compound & symmetry & functional & result \\
\hline
InGaAs (In fraction 0.8125)/In₀.₄₃₇₅Al₀.₁₂₅Ga₀.₄₃₇₅As heterostructure, pseudomorphic on InP(001) & - & HSE06 + spin-orbit coupling & electron barrier from the first layer into the second 0.285 eV; hole barrier from the first layer into the second 0.131 eV; theoretical first layer's gap 0.421 eV; theoretical second layer's gap 0.837 eV \\
Hf₂B₃ & Cmcm, orthorhombic & r²SCAN & density 11.67 g/cm³; energy above competing phases 7 meV/atom; cohesive energy 7.21 eV/atom; states at Fermi level 0.23 per eV per atom \\
Ni in Al at 600 K & - & r²SCAN & free energy of segregation to grain boundaries -0.637 eV; segregation energy at the deepest site -0.988 eV; volume added per dissolved atom -9.05 Å³ \\
Cu₂Ti₂Sc₂O & I4/mmm, tetragonal & r²SCAN & bulk modulus 126 GPa \\